Relaxed structures from a DFT study of these cases:
- an O vacancy with added H and F near the interface of amorphous HfO2 on amorphous SiO2
- an O vacancy near the interface of amorphous HfO2 on amorphous SiO2

They can include metastable forms and reference structures, such as a clean host or a free molecule. Learned potentials proposed many of the starting structures, and made any amorphous part.

A periodic cell (FHHf40O149Si35), relaxed in HSE06:
226
Lattice="11 0 0 0 11 0 0 0 24.3671" pbc="T T T"
O 7.043 3.64 0.113
Si 8.031 2.338 0.204
Hf 8.061 7.342 0.159
Hf 3.288 10.713 0.261
O 0.822 8.62 0.477
O 1.215 3.272 0.556
O 7.077 1.192 0.915
Hf 4.359 7.576 0.927
O 9.351 2.792 1.07
Hf 10.625 4.641 1.139
Hf 10.813 10.211 1.248
O 1.569 0.223 1.315
O 8.753 5.721 1.333
O 6.277 8.015 1.27
O 9.065 8.669 1.451
Hf 7.345 10.063 1.521
O 3.977 0.833 1.868
O 3.441 9.247 1.879
O 9.15 0.152 1.975
Hf 2.261 2.117 2.061
O 0.613 5.928 2.321
O 4.213 3.29 2.401
O 3.421 6.678 2.464
Hf 5.694 1.898 2.629
O 7.434 2.913 2.914
O 5.867 10.775 2.89
O 0.308 1.702 3.01
Hf 7.852 4.895 3.019
O 0.245 9.086 2.979
Hf 9.332 1.901 3.102
O 9.836 4.153 3.204
Hf 1.671 7.618 3.272
O 1.823 3.679 3.364
O 5.904 5.404 3.429
O 7.669 9.247 3.371
Hf 3.713 10.457 3.506
Hf 3.876 4.941 3.563
Hf 9.41 8.284 3.561
O 2.61 1.066 3.937
O 8.246 6.645 4.019
Hf 0.378 5.048 4.34
O 8.287 0.608 4.379
O 10.954 7.107 4.537
O 2.775 8.797 4.48
O 5.452 1.682 4.588
O 2.222 6.018 4.619
Hf 6.693 10.209 4.841
Hf 1.163 2.055 4.98
O 10.02 2.393 5.186
O 7.597 4.428 5.243
O 4.701 10.239 5.196
O 3.946 3.913 5.302
O 6.163 8.275 5.337
Hf 6.587 6.322 5.352
O 9.344 8.971 5.476
O 0.328 0.229 5.622
O 4.562 6.33 5.58
O 1.308 3.929 5.793
O 10.145 5.297 6.034
Hf 9.272 0.383 6.113
Hf 4.183 8.411 6.131
Hf 4.504 2.202 6.271
Hf 8.958 3.676 6.454
O 2.483 1.674 6.594
Hf 2.834 5.212 6.569
Hf 9.916 7.266 6.55
O 7.382 10.661 6.697
O 7.89 6.676 6.928
Hf 0.984 10.134 7.124
O 8.432 1.861 7.168
O 0.677 8.128 7.171
O 2.926 9.839 7.205
O 4.964 0.607 7.483
O 6.001 2.885 7.522
O 3.232 7.054 7.497
O 9.958 10.338 7.749
O 3.476 3.717 7.909
O 5.13 8.774 7.889
O 0.076 3.017 8.017
O 1.311 5.514 7.989
Hf 6.832 0.969 8.208
O 8.839 4.328 8.372
O 5.671 5.741 8.367
Hf 1.884 2.276 8.481
O 9.859 6.736 8.641
O 1.065 0.399 8.688
Hf 7.734 6.045 8.902
Hf 1.732 7.361 8.897
Hf 4.043 10.421 8.886
Hf 10.797 4.652 9.104
Hf 5.202 3.883 9.166
Hf 4.829 7.414 9.312
O 3.437 1.381 9.485
O 8.484 1.032 9.632
O 3.147 8.692 9.577
O 6.101 10.467 9.553
O 0.421 8.869 9.736
Hf 10.191 10.733 9.72
O 6.876 7.631 9.769
O 6.02 2.137 10.027
O 3.324 6.176 10.025
O 6.953 4.492 10.11
O 1.414 3.555 10.253
O 0.776 6.175 10.473
Hf 8.024 2.818 10.574
O 8.999 9.235 10.592
F 8.844 6.144 10.74
O 9.862 3.634 10.771
Hf 10.292 7.631 10.776
O 4.036 3.77 10.915
Hf 7.001 9.375 10.938
O 10.906 0.889 11.091
O 5.083 8.383 11.269
O 3.907 10.682 11.266
Hf 4.199 1.755 11.388
Hf 2.501 5.069 11.43
Hf 0.281 2.627 11.827
Si 4.141 9.368 12.165
O 7.299 10.847 12.187
O 2.392 2.014 12.349
O 7.917 2.369 12.443
O 10.997 7.896 12.566
H 9.007 6.412 12.707
O 5.456 1.628 12.877
O 0.858 4.397 12.945
O 2.869 8.736 12.943
Si 6.996 1.17 13.046
O 3.377 5.841 13.044
O 7.245 8.155 13.074
O 5.152 9.76 13.403
O 0.293 1.919 13.716
Si 1.825 1.488 13.819
Si 8.34 7.136 13.764
O 2.011 10.917 13.929
Si 10.949 7.697 14.161
Si 6.065 8.673 14.152
O 9.494 4.244 14.285
Si 2.304 9.408 14.322
Si 0.106 4.625 14.399
Si 4.235 6.021 14.385
O 5.223 7.327 14.372
O 7.378 0.899 14.588
O 5.029 4.62 14.639
O 0.291 6.21 14.641
O 9.412 8.002 14.608
O 7.61 6.039 14.684
O 2.731 2.203 14.918
O 0.966 8.713 14.856
Si 8.336 4.731 15.329
O 6.93 9.384 15.325
O 3.353 9.353 15.549
O 7.141 3.75 15.827
O 0.622 3.922 15.76
O 3.401 6.273 15.769
Si 7.584 10.844 15.765
Si 5.525 3.9 16.011
O 4.845 2.46 16.326
O 9.128 10.913 16.274
Si 3.292 2.02 16.416
O 9.194 5.194 16.603
O 0.19 1.502 16.816
O 2.987 0.53 16.932
Si 3.302 9.964 17.046
O 6.766 0.291 17.073
Si 0.783 3.01 17.08
Si 4.141 6.202 17.213
O 5.007 4.825 17.253
O 2.379 2.959 17.37
O 5.243 7.366 17.438
Si 9.927 0.701 17.452
O 4.704 9.881 17.762
O 2.334 9.069 17.974
Si 8.89 5.687 18.095
O 7.561 6.543 18.114
Si 6.123 10.384 18.219
O 9.075 1.85 18.255
O 0.057 3.532 18.44
O 3.045 6.476 18.366
O 6.966 9.036 18.535
O 10.125 6.59 18.562
Si 6.401 7.519 18.556
O 10.348 10.627 18.591
O 8.643 4.378 18.999
Si 9.634 3.116 19.113
Si 2.574 7.879 19.058
O 5.973 0.268 19.538
O 1.185 7.616 19.763
Si 10.646 7.258 19.921
O 5.894 7.098 20.037
Si 9.903 10.236 20.101
O 3.632 8.349 20.207
O 9.861 8.634 20.251
O 8.437 10.802 20.446
Si 7.023 0.519 20.716
O 9.691 2.808 20.715
O 7.199 2.106 20.847
O 10.441 6.178 21.111
Si 4.734 7.532 21.082
O 10.969 10.902 21.124
Si 8.377 2.835 21.671
O 3.974 6.248 21.706
O 7.857 4.306 22.072
O 6.361 10.952 22.057
O 5.442 8.474 22.216
O 1.065 7.489 22.541
Si 0.471 0.302 22.596
O 1.027 1.84 22.597
O 5.238 4.199 22.686
Si 10.69 6.575 22.662
O 2.641 4.075 22.783
Si 3.913 5.117 22.882
O 1.769 10.248 22.934
Si 6.136 9.706 23.021
O 8.568 2.014 23.067
Si 6.714 4.602 23.192
O 9.463 7.447 23.183
Si 1.986 2.785 23.521
Si 1.644 8.629 23.483
O 6.782 6.134 23.605
O 10.859 5.337 23.685
O 3.217 8.565 23.846
O 7.502 9.321 23.814
O 10.459 10.95 23.769
O 3.077 1.768 24.159
O 3.962 5.899 24.286
O 5.222 10.23 24.258

A periodic cell (FHHf40O149Si35, charge -1, net moment 1 μB), relaxed in HSE06:
226
Lattice="11 0 0 0 11 0 0 0 24.3671" pbc="T T T"
O 7.023 3.674 0.083
Si 7.987 2.363 0.202
Hf 8.061 7.35 0.203
Hf 3.343 10.781 0.206
O 1.233 3.27 0.547
O 0.807 8.775 0.569
O 7.021 1.246 0.927
Hf 4.343 7.629 0.902
O 9.312 2.799 1.067
Hf 10.609 4.615 1.165
O 6.262 8.015 1.248
O 1.68 0.282 1.259
O 8.746 5.764 1.435
Hf 10.854 10.435 1.421
O 9.023 8.685 1.477
Hf 7.292 10.077 1.519
O 4.012 0.916 1.84
O 3.493 9.314 1.844
O 9.024 0.153 1.983
Hf 2.259 2.125 2.059
O 0.646 5.888 2.3
O 4.158 3.385 2.502
O 3.439 6.73 2.453
Hf 5.661 1.967 2.692
O 0.175 1.379 2.868
O 7.396 2.994 2.95
O 5.847 10.818 2.923
O 0.222 9.14 3.018
Hf 9.263 1.891 3.113
O 9.832 4.126 3.213
Hf 7.906 4.956 3.17
Hf 1.627 7.628 3.251
O 1.505 3.471 3.378
O 7.578 9.204 3.364
O 5.987 5.502 3.536
Hf 9.363 8.314 3.537
Hf 3.734 10.477 3.479
Hf 4.031 5.108 3.652
O 2.566 1.042 3.89
O 8.305 6.674 4.228
Hf 0.395 5.011 4.339
O 8.22 0.613 4.381
O 2.788 8.787 4.426
O 10.95 7.111 4.466
O 5.399 1.712 4.628
O 2.225 5.991 4.579
Hf 6.668 10.175 4.868
Hf 1.151 2.015 4.975
O 10.031 2.358 5.147
O 4.68 10.224 5.198
O 3.918 3.899 5.283
O 7.652 4.445 5.376
O 6.148 8.237 5.405
O 9.334 9.065 5.419
O 4.543 6.306 5.535
O 0.309 0.203 5.622
Hf 6.62 6.296 5.617
O 1.319 3.903 5.796
O 10.181 5.302 6.006
Hf 9.242 0.338 6.097
Hf 4.151 8.405 6.111
Hf 4.495 2.242 6.348
Hf 9.941 7.285 6.444
Hf 9.073 3.641 6.54
O 2.454 1.657 6.586
Hf 2.827 5.175 6.567
O 7.347 10.664 6.711
O 8.01 6.842 7.02
O 0.704 8.159 7.029
O 8.43 1.843 7.159
Hf 0.941 10.172 7.161
O 2.883 9.81 7.251
O 3.229 7.039 7.449
O 4.944 0.606 7.505
O 5.992 2.92 7.578
O 9.919 10.33 7.747
O 3.505 3.687 7.898
O 5.115 8.791 7.862
O 0.047 3.05 7.998
O 1.368 5.476 7.988
O 5.825 5.786 8.15
Hf 6.812 1.008 8.227
O 8.871 4.328 8.409
Hf 1.858 2.29 8.471
O 10.087 6.738 8.519
O 0.988 0.46 8.7
Hf 1.667 7.407 8.752
Hf 4.034 10.368 8.896
Hf 7.959 6.128 8.982
Hf 5.211 4.055 9.218
Hf 10.831 4.694 9.188
Hf 4.898 7.369 9.257
O 3.385 1.315 9.466
O 3.16 8.538 9.587
O 0.382 8.889 9.616
O 6.085 10.49 9.575
O 8.459 1.065 9.651
Hf 10.16 10.722 9.741
O 6.864 7.638 9.788
O 3.754 5.837 9.943
O 6.01 2.21 10.028
O 6.986 4.614 10.174
O 1.447 3.54 10.252
H 9.435 5.729 10.369
O 1.006 6.217 10.414
Hf 8.012 2.866 10.584
Hf 10.24 7.529 10.639
O 8.998 9.239 10.604
O 9.9 3.519 10.799
Hf 7.004 9.366 10.93
O 4.049 3.672 10.984
O 10.905 0.795 11.161
O 3.865 10.614 11.228
Hf 4.231 1.695 11.334
O 5.086 8.355 11.276
Hf 2.589 5.053 11.38
Hf 0.334 2.551 11.823
Si 4.114 9.32 12.145
O 7.293 10.817 12.225
O 2.418 1.926 12.333
F 8.777 6.431 12.325
O 7.864 2.376 12.443
O 10.999 7.768 12.462
O 5.428 1.564 12.886
O 0.902 4.336 12.937
O 2.839 8.691 12.926
Si 6.978 1.156 13.047
O 3.409 5.838 13.033
O 7.174 8.175 13.075
O 5.08 9.748 13.42
O 0.334 1.893 13.737
Si 8.244 7.112 13.665
Si 1.866 1.454 13.814
Si 10.953 7.608 14.04
O 2.037 10.887 13.978
Si 6.016 8.691 14.168
O 9.525 4.186 14.293
Si 2.265 9.355 14.3
Si 0.144 4.567 14.379
Si 4.239 6.007 14.39
O 5.226 7.318 14.422
O 7.602 5.939 14.526
O 9.391 7.874 14.462
O 7.385 0.917 14.6
O 0.315 6.156 14.613
O 5.041 4.612 14.657
O 0.895 8.677 14.77
O 2.768 2.203 14.901
Si 8.356 4.713 15.295
O 6.907 9.4 15.326
O 3.284 9.258 15.555
O 0.635 3.894 15.771
O 3.397 6.242 15.776
Si 7.572 10.855 15.769
O 7.16 3.76 15.855
Si 5.539 3.894 16.027
O 4.863 2.451 16.341
O 9.114 10.885 16.299
Si 3.31 2.004 16.399
O 9.178 5.292 16.548
O 0.192 1.468 16.827
O 2.998 0.504 16.884
Si 3.28 9.935 17.019
O 6.755 0.303 17.08
Si 0.793 2.974 17.081
Si 4.139 6.191 17.219
O 5.006 4.813 17.271
O 2.39 2.917 17.372
O 5.254 7.343 17.443
Si 9.921 0.682 17.467
O 4.7 9.852 17.701
O 2.313 9.085 17.993
Si 8.909 5.713 18.07
O 7.591 6.58 18.14
O 9.063 1.844 18.241
Si 6.093 10.384 18.206
O 0.063 3.504 18.438
O 3.043 6.491 18.368
O 6.945 9.048 18.538
O 10.154 6.578 18.585
Si 6.401 7.525 18.567
O 10.348 10.639 18.633
O 8.649 4.378 18.93
Si 9.624 3.112 19.095
Si 2.573 7.893 19.068
O 5.911 0.261 19.528
O 1.2 7.624 19.802
Si 10.658 7.26 19.948
O 5.896 7.106 20.047
Si 9.868 10.24 20.133
O 3.652 8.382 20.187
O 9.861 8.634 20.261
O 8.376 10.777 20.412
Si 6.976 0.513 20.698
O 9.649 2.819 20.698
O 7.166 2.098 20.822
O 10.466 6.193 21.148
Si 4.729 7.553 21.081
O 10.861 10.925 21.209
Si 8.333 2.84 21.656
O 3.94 6.277 21.677
O 7.813 4.316 22.028
O 6.328 10.95 22.047
O 5.431 8.479 22.227
O 0.999 1.887 22.582
O 1.03 7.533 22.647
Si 0.424 0.356 22.657
O 5.212 4.245 22.668
Si 10.674 6.594 22.708
O 2.609 4.124 22.76
Si 3.885 5.158 22.865
O 1.725 10.302 22.937
Si 6.159 9.7 23.022
O 8.519 2.03 23.056
Si 6.695 4.635 23.171
O 9.434 7.456 23.196
Si 1.99 2.812 23.494
O 6.791 6.16 23.59
Si 1.59 8.714 23.559
O 10.815 5.339 23.715
O 3.186 8.64 23.839
O 7.524 9.323 23.798
O 10.468 0.071 23.89
O 3.128 1.803 24.05
O 3.933 5.952 24.257
O 5.278 10.226 24.285

A periodic cell (FHHf40O149Si35, charge -1, net moment 1 μB), relaxed in HSE06:
226
Lattice="11 0 0 0 11 0 0 0 24.3671" pbc="T T T"
O 7.03 3.66 0.076
Si 7.998 2.352 0.195
Hf 8.063 7.335 0.21
Hf 3.347 10.77 0.2
O 1.234 3.261 0.546
O 0.818 8.764 0.577
O 7.03 1.238 0.925
Hf 4.348 7.619 0.891
O 9.319 2.786 1.068
Hf 10.607 4.602 1.164
O 6.265 8.006 1.245
O 1.687 0.275 1.255
Hf 10.86 10.427 1.429
O 8.746 5.763 1.465
O 9.028 8.673 1.477
Hf 7.299 10.062 1.518
O 4.022 0.904 1.836
O 3.502 9.305 1.835
O 9.025 0.139 1.983
Hf 2.27 2.112 2.052
O 0.657 5.865 2.295
O 3.45 6.719 2.444
O 4.171 3.379 2.497
Hf 5.672 1.956 2.682
O 0.171 1.339 2.877
O 5.855 10.802 2.92
O 7.402 2.992 2.961
O 0.225 9.123 3.021
Hf 9.264 1.876 3.116
O 9.841 4.106 3.218
Hf 7.92 4.952 3.212
Hf 1.631 7.611 3.244
O 1.501 3.439 3.374
O 7.579 9.176 3.364
Hf 9.367 8.292 3.535
Hf 3.745 10.462 3.473
Hf 4.053 5.105 3.643
O 6.005 5.499 3.563
O 2.569 1.02 3.881
Hf 0.409 4.983 4.333
O 8.329 6.66 4.285
O 8.222 0.593 4.378
O 2.802 8.765 4.416
O 10.957 7.085 4.455
O 5.405 1.695 4.616
O 2.235 5.971 4.567
Hf 6.673 10.151 4.867
Hf 1.157 1.979 4.977
O 10.038 2.332 5.153
O 4.685 10.21 5.199
O 3.944 3.893 5.273
O 7.666 4.435 5.413
O 6.155 8.214 5.426
O 9.35 9.051 5.413
O 4.538 6.301 5.532
O 0.328 0.176 5.673
Hf 6.614 6.27 5.682
O 1.341 3.878 5.786
O 10.202 5.276 6.011
Hf 9.252 0.318 6.09
Hf 4.152 8.396 6.107
Hf 4.516 2.234 6.336
Hf 9.95 7.256 6.423
Hf 2.841 5.16 6.547
O 2.486 1.658 6.572
Hf 9.096 3.621 6.571
O 7.343 10.661 6.703
O 0.704 8.103 7.011
O 8.037 6.853 7.053
O 8.452 1.821 7.171
Hf 0.901 10.121 7.229
O 2.856 9.792 7.281
O 3.249 7.02 7.445
O 4.945 0.599 7.51
O 6.012 2.91 7.57
O 9.877 10.307 7.755
O 3.531 3.683 7.882
O 5.116 8.793 7.86
O 0.061 3.07 7.964
O 1.393 5.444 7.991
O 5.869 5.803 8.097
Hf 6.813 0.998 8.222
Hf 1.885 2.293 8.444
O 8.877 4.324 8.439
O 10.112 6.68 8.567
O 0.931 0.518 8.685
Hf 1.701 7.382 8.734
Hf 4.043 10.355 8.901
Hf 7.97 6.153 8.997
Hf 5.214 4.063 9.208
Hf 10.863 4.653 9.188
Hf 4.915 7.37 9.258
O 3.369 1.297 9.458
O 0.428 8.941 9.516
O 3.182 8.511 9.596
O 6.096 10.488 9.584
O 8.451 1.09 9.66
Hf 10.124 10.829 9.733
O 6.87 7.648 9.797
O 3.815 5.803 9.92
O 6.012 2.216 10.019
O 1.468 3.537 10.233
O 6.964 4.642 10.171
O 1.074 6.246 10.41
Hf 7.998 2.899 10.584
Hf 10.287 7.658 10.583
O 9.027 9.314 10.595
O 9.944 3.335 10.707
F 9.481 5.665 10.661
O 4.052 3.658 10.97
Hf 7.021 9.37 10.953
O 10.978 0.709 11.219
O 3.87 10.607 11.221
Hf 4.245 1.687 11.324
O 5.095 8.355 11.273
Hf 2.603 5.056 11.368
Hf 0.378 2.499 11.816
Si 4.122 9.316 12.146
O 7.305 10.85 12.212
O 2.444 1.915 12.335
H 8.775 6.481 12.35
O 7.851 2.415 12.444
O 10.942 7.786 12.439
O 5.428 1.57 12.886
O 0.906 4.317 12.902
O 2.844 8.688 12.923
Si 6.982 1.179 13.049
O 3.423 5.84 13.016
O 7.188 8.196 13.039
O 5.092 9.748 13.414
Si 8.274 7.086 13.567
O 0.359 1.887 13.742
Si 1.892 1.45 13.822
Si 10.928 7.613 14.023
O 2.068 10.887 13.986
Si 6.042 8.688 14.151
O 9.531 4.205 14.262
Si 0.151 4.57 14.346
Si 2.265 9.349 14.299
Si 4.254 6.011 14.376
O 5.242 7.321 14.403
O 7.591 5.939 14.466
O 9.375 7.85 14.461
O 7.398 0.928 14.595
O 5.042 4.609 14.646
O 0.343 6.16 14.558
O 0.88 8.686 14.738
O 2.793 2.213 14.897
Si 8.354 4.739 15.256
O 6.921 9.406 15.312
O 3.27 9.243 15.564
O 0.638 3.901 15.745
O 7.171 3.776 15.836
O 3.41 6.252 15.76
Si 7.583 10.857 15.76
Si 5.552 3.903 16.017
O 4.878 2.46 16.346
O 9.125 10.886 16.291
Si 3.326 2.012 16.399
O 9.175 5.323 16.511
O 0.2 1.473 16.812
O 3.009 0.51 16.877
Si 3.281 9.939 17.019
O 6.763 0.304 17.07
Si 0.798 2.983 17.059
Si 4.15 6.203 17.204
O 5.017 4.825 17.259
O 2.393 2.927 17.359
O 5.267 7.352 17.431
Si 9.933 0.684 17.456
O 4.705 9.855 17.693
Si 8.916 5.72 18.042
O 2.316 9.101 18.005
O 7.604 6.592 18.138
O 9.072 1.842 18.231
Si 6.098 10.388 18.196
O 0.064 3.513 18.415
O 3.052 6.504 18.352
O 6.95 9.054 18.535
O 10.168 6.568 18.572
Si 6.409 7.53 18.559
O 10.365 10.643 18.624
O 8.649 4.378 18.892
Si 9.627 3.118 19.074
Si 2.578 7.896 19.066
O 5.917 0.265 19.519
O 1.208 7.612 19.8
Si 10.664 7.253 19.937
O 5.899 7.106 20.037
Si 9.877 10.237 20.121
O 3.655 8.379 20.19
O 9.87 8.631 20.244
O 8.386 10.775 20.395
Si 6.986 0.507 20.688
O 9.651 2.832 20.68
O 7.173 2.091 20.822
O 10.464 6.19 21.142
Si 4.734 7.544 21.076
O 10.861 10.917 21.21
Si 8.342 2.839 21.647
O 3.948 6.265 21.668
O 7.814 4.312 22.022
O 6.344 10.932 22.036
O 5.439 8.464 22.228
O 1 1.876 22.584
Si 0.424 0.344 22.659
O 5.214 4.232 22.666
Si 10.668 6.585 22.704
O 1.026 7.521 22.652
O 2.61 4.114 22.755
Si 3.887 5.147 22.858
O 1.724 10.29 22.938
O 8.537 2.029 23.049
Si 6.168 9.688 23.017
Si 6.697 4.623 23.168
O 9.429 7.446 23.195
Si 1.991 2.803 23.492
O 6.792 6.146 23.597
Si 1.591 8.702 23.56
O 10.802 5.328 23.714
O 3.189 8.63 23.831
O 7.529 9.311 23.801
O 10.472 0.058 23.895
O 3.13 1.796 24.052
O 3.932 5.943 24.249
O 5.281 10.22 24.273

A periodic cell (FHHf40O149Si35, charge -2), relaxed in HSE06:
226
Lattice="11 0 0 0 11 0 0 0 24.3671" pbc="T T T"
O 7.019 3.671 0.053
Si 7.993 2.371 0.188
Hf 8.026 7.347 0.215
Hf 3.329 10.784 0.231
O 1.196 3.291 0.56
O 0.809 8.773 0.611
O 7.03 1.251 0.905
Hf 4.308 7.608 0.921
O 9.293 2.806 1.088
Hf 10.549 4.627 1.187
O 6.221 8.016 1.227
O 1.656 0.293 1.281
O 8.688 5.783 1.494
O 9.003 8.688 1.468
Hf 7.276 10.091 1.519
Hf 10.834 10.443 1.45
O 3.515 9.334 1.846
O 3.996 0.924 1.861
O 8.999 0.149 2.003
Hf 2.239 2.141 2.074
O 0.591 5.897 2.317
O 4.122 3.396 2.521
O 3.4 6.73 2.476
Hf 5.633 1.977 2.72
O 0.131 1.373 2.892
O 5.848 10.828 2.939
O 7.366 2.998 2.987
O 0.174 9.137 3.035
Hf 9.217 1.887 3.148
O 9.795 4.12 3.239
Hf 7.87 4.973 3.281
Hf 1.578 7.626 3.269
O 7.524 9.145 3.337
O 1.467 3.475 3.39
Hf 9.318 8.286 3.531
Hf 3.723 10.49 3.495
O 5.945 5.478 3.646
Hf 3.98 5.107 3.703
O 2.525 1.039 3.896
O 8.323 6.658 4.313
O 8.18 0.58 4.394
Hf 0.346 5.01 4.362
O 2.735 8.809 4.419
O 10.914 7.121 4.492
O 5.305 1.725 4.627
O 2.165 5.998 4.598
Hf 6.66 10.076 4.887
Hf 1.103 2.001 4.984
O 9.982 2.346 5.175
O 4.678 10.183 5.195
O 3.847 3.9 5.316
O 6.104 8.155 5.436
O 9.255 9.059 5.405
O 7.649 4.44 5.469
O 0.25 0.19 5.629
O 4.436 6.298 5.58
O 1.263 3.896 5.802
Hf 6.518 6.213 5.801
O 10.152 5.31 6.045
Hf 9.183 0.335 6.126
Hf 4.077 8.384 6.122
Hf 4.435 2.236 6.37
Hf 9.87 7.284 6.429
O 2.395 1.645 6.594
Hf 9.103 3.622 6.643
Hf 2.745 5.175 6.62
O 7.298 10.64 6.72
O 8.003 6.871 7.066
O 0.569 8.139 7.095
O 8.375 1.837 7.188
Hf 0.866 10.161 7.174
O 2.797 9.775 7.261
O 4.869 0.586 7.502
O 3.165 7.031 7.515
O 5.926 2.893 7.588
O 5.038 8.803 7.823
O 9.859 10.303 7.763
O 3.434 3.674 7.914
O 0.009 3.076 7.969
O 1.262 5.5 8.009
O 5.839 5.765 7.998
Hf 6.743 0.963 8.248
Hf 1.811 2.266 8.492
O 8.832 4.325 8.507
O 0.91 0.466 8.69
O 9.955 6.633 8.812
Hf 1.574 7.451 8.836
Hf 3.987 10.354 8.913
Hf 7.85 6.142 9.008
Hf 5.154 4.031 9.249
Hf 4.817 7.369 9.223
Hf 10.828 4.655 9.271
O 3.32 1.275 9.491
O 6.773 7.736 9.575
O 3.133 8.529 9.615
O 5.999 10.469 9.574
O 8.38 0.99 9.653
O 0.341 8.893 9.695
Hf 10.134 10.654 9.786
O 3.898 5.72 9.931
O 5.96 2.18 10.026
O 6.915 4.609 10.148
O 1.43 3.511 10.258
Hf 7.974 2.822 10.549
O 1.209 6.258 10.453
O 9.918 3.143 10.633
O 8.972 9.189 10.627
H 8.408 6.769 10.719
Hf 10.19 7.464 10.94
Hf 6.995 9.323 10.941
O 4.014 3.598 11.013
F 10.061 5.405 11.138
O 10.96 0.645 11.231
O 5.077 8.289 11.263
O 3.876 10.562 11.27
Hf 4.233 1.632 11.362
Hf 2.603 5.036 11.414
Hf 0.349 2.434 11.834
O 7.277 10.886 12.106
Si 4.174 9.275 12.189
O 2.417 1.809 12.347
O 7.833 2.421 12.43
O 0.337 7.864 12.528
O 5.423 1.556 12.927
O 1.034 4.251 12.933
O 7.291 8.249 12.917
Si 6.985 1.165 13.021
O 3.464 5.905 12.982
O 2.939 8.672 13.035
Si 8.603 7.198 13.184
O 5.211 9.7 13.4
O 0.355 1.849 13.772
Si 1.884 1.394 13.851
O 7.846 5.955 14.016
Si 0.056 7.623 14.084
Si 6.205 8.634 14.092
O 2.032 10.838 14.09
O 9.652 4.127 14.278
Si 4.323 6.05 14.321
Si 0.246 4.54 14.358
O 5.403 7.272 14.367
O 9.491 7.923 14.404
Si 2.345 9.315 14.401
O 7.472 0.869 14.541
O 5.036 4.61 14.564
O 0.402 6.124 14.572
O 2.821 2.171 14.896
O 1.027 8.592 14.938
Si 8.423 4.864 15.052
O 7.051 9.345 15.281
O 3.42 9.283 15.617
O 7.228 3.915 15.669
O 3.499 6.329 15.714
Si 7.656 10.81 15.717
O 0.723 3.891 15.777
Si 5.621 3.952 15.921
O 4.972 2.501 16.273
O 9.183 10.884 16.294
Si 3.428 2.027 16.375
O 9.093 5.556 16.362
O 0.299 1.444 16.827
O 3.171 0.539 16.92
O 6.769 0.251 16.992
Si 0.899 2.958 17.07
Si 4.249 6.258 17.149
Si 3.367 9.96 17.073
O 5.09 4.862 17.177
Si 10.015 0.662 17.448
O 2.498 2.927 17.356
O 5.399 7.368 17.391
O 4.74 9.811 17.843
Si 8.951 5.748 17.94
O 2.332 9.145 18.015
O 9.154 1.806 18.238
Si 6.167 10.387 18.188
O 3.16 6.569 18.308
O 7.673 6.593 18.312
O 0.167 3.471 18.434
O 10.232 6.527 18.525
Si 6.466 7.558 18.588
O 7.038 9.072 18.555
O 10.437 10.617 18.619
O 8.721 4.338 18.686
Si 9.694 3.118 19.03
Si 2.606 7.917 19.047
O 6.024 0.326 19.471
O 1.244 7.547 19.762
Si 10.693 7.219 19.9
O 5.868 7.162 20.041
Si 9.936 10.219 20.11
O 3.621 8.41 20.225
O 9.921 8.611 20.212
O 8.456 10.78 20.402
Si 7.057 0.52 20.674
O 9.669 2.92 20.652
O 7.226 2.104 20.823
O 10.468 6.191 21.134
Si 4.71 7.575 21.09
O 10.907 10.899 21.214
Si 8.373 2.887 21.637
O 3.935 6.286 21.685
O 7.8 4.346 22.002
O 6.38 10.93 21.995
O 5.413 8.491 22.243
O 0.984 1.883 22.605
Si 0.423 0.346 22.676
O 5.196 4.242 22.654
Si 10.628 6.604 22.7
O 0.982 7.553 22.666
O 2.589 4.125 22.764
Si 3.87 5.156 22.864
O 8.579 2.086 23.044
Si 6.152 9.721 23.009
O 1.726 10.302 22.977
Si 6.681 4.638 23.152
O 9.373 7.455 23.171
Si 1.962 2.824 23.518
O 6.765 6.158 23.589
Si 1.574 8.71 23.589
O 10.753 5.36 23.73
O 7.498 9.334 23.815
O 10.454 0.05 23.898
O 3.17 8.62 23.859
O 3.098 1.824 24.093
O 5.256 10.299 24.233
O 3.913 5.933 24.266
